Computed values

V3Mo3Si2 [R32], Al substituting for Si, 1 in 8 / r2SCAN+D3(BJ) / DOS within ~0.4 eV of E$_{F}$ 0.500 states/eV per atom